Computed values

## monoclinic HfO2, Mg_Hf–Ta_Hf, charge -1, atom: Ta with 7 O at 1.90 to 2.24 Å, part of the defect
PBEsol ΔSCF on r2SCAN geometries results
remark: such values missed their lab check, which had only other elements; the frozen core may make Ta's shifts 10 to 20% too large
Ta 4f core-level shift with respect to Ta_Hf in the +1 charge state: -0.57 eV